crystal & symmetry & functional & remark & La$_5$Ag$_4$Cu–La$_5$Ag$_4$Zn mixing energy (P4/mmm endmembers as reference) [meV/atom] \\
\hline
La10Ag8ZnCu & I4/mmm & r2SCAN+D3(BJ) & doubtful: it includes the strain energy of another functional's geometry & 3.125 \\